- sodium uranate(V) (Pm-3m): hybrid DFT (HSE06) calculated bandgap energy 3.43 eV
- Ag2IrMo2Pt3 (Pmm2), -3% uniaxial strain along [001]: r2SCAN+rVV10+SOC density of states N(E) averaged over approximately E_F ± 0.2 eV 0.837 states/eV per atom
- Fe3W (P4/mmm): DFT-LDA (remark: doubtful: it includes the strain energy of another functional's geometry) ΔE_f 0.09 eV per atom
- Cl6CsV (C2/m): MS-B86bl (remark: doubtful: it relaxed to a cell whose proportions differ from the given one's by over 8%) mean atomic volume 40.7 Å^3/atom
- ZrTi2MoZn2 (Cmmm): DFT-LDA calculated bandgap energy 0.00 eV
- Ag4S2SiSnTe4 (Cm), +2.4% uniaxial strain along [010]: sX-LDA calculated E_g (direct) 0.881 eV
- Ti3Co2NiSi3 (P3m1): MACE-MPA-0 (machine-learned potential) lowest optical phonon frequency at Γ (imaginary shown as negative) 96.65 cm^-1
- ClCsGeO6 (P312), +0.8% uniaxial strain along [11-20]: DFT (PBEsol) mean atomic volume 14.7 Å^3/atom
- Hg2MgTe3 (Imm2): DFT-LDA mean atomic volume 32.9 Å^3/atom
- AsNpTe (P4/nmm), +3% uniaxial strain along [001], other dimensions held: DFT (r2SCAN) density of states N(E) averaged over approximately E_F ± 0.2 eV 1.398 states/eV per atom, spin polarization near the Fermi level 89.69 %, maximum spin magnetic moment on a single atom 3.637 μ_B
- AuO2Sr (Cmmm): hybrid DFT (HSE06) (remark: doubtful) calculated bandgap energy 0.47 eV
- Ag2O4Zn (Fd-3m), on the lattice of Cu2ZnO4: v2-sregTM (remark: doubtful: a missing or small moment may come from starting with too little spin, or none) density of states N(E) averaged over approximately E_F ± 0.4 eV 0.970 states/eV per atom
- CdMg2Se4Sn (C2/m): PET-MAD-S 1.6 (machine-learned potential) polycrystalline shear modulus in the Voigt-Reuss-Hill approximation 34.36 GPa, isotropic Young's modulus in the Voigt–Reuss–Hill (VRH) scheme 86.55 GPa, Poisson's ratio ν_H in the Hill approximation 0.260, longitudinal acoustic velocity (polycrystalline average) 4.423 km/s, polycrystalline shear wave velocity 2.520 km/s, Debye temperature derived from elastic moduli 293.9 K
- ZrCuAl (Imma): DFT (r2SCAN) (remark: doubtful: two programs disagree under PBEsol) magnetic moment per atom 0.35 μB per atom
- GeMo3Nb3Pb (R3): hybrid DFT (HSE06) mean atomic volume 16.8 Å^3/atom
- GaAlB2As4 (Ima2): TPSSh calculated bandgap energy 1.09 eV